{"formula": "amorphous InGaZnO4", "case": "Ga atom (bonded to 4 O; 3.99 Å from the defect) at interstitial H (charge -1; as H on metal; nearest metals In at 1.7 Å, Ga at 1.9 Å, Ga at 2.9 Å, In at 3.4 Å and In at 3.5 Å)", "xc": "r²SCAN", "remark": "not checked against measurements; a learned potential made the glass; usually not the lowest form at this charge; without the cell's charged background, about 0.2 eV higher per unit of positive charge; with the core hole its sign may differ", "initial-state Ga 1s binding-energy shift (relative to its element's mean in the defect-free film) [eV]": 0.12, "initial-state Ga 1s binding-energy shift (relative to the same atom without the defect) [eV]": -0.20}